Calculated properties

Compound & Space group & System & Functional & Remark & Q_Bader(Mn), q = 0 [e] & Q_Bader(Mn), q = -2 [e] \\
\hline
ferroelectric LiNbO3 & R3c & Mn on Li's site & r2SCAN meta-GGA & this charge state isn't settled & 1.55 & 1.53 \\